{"formula": "AsBi4Mg5Se15Y15", "sg": "Pmm2", "xc": "r2SCAN+rVV10", "enthalpy of formation [eV per atom]": -1.65}
{"formula": "Bi4F10O2", "sg": "P-1", "xc": "r2SCAN+rVV10", "enthalpy of formation [eV per atom]": -2.28}
{"formula": "Ge2Ir2La4Sn3", "sg": "C2/m", "xc": "r2SCAN meta-GGA", "enthalpy of formation [eV per atom]": -0.85}
{"formula": "AlAsTe3", "sg": "R3m", "xc": "HSEsol", "enthalpy of formation [eV per atom]": -0.24}